Computed values

PET-OMAD-S (machine-learned potential) predicts that Pt3PdSi4 (Pm) has a volume of 14.8 Å³/atom.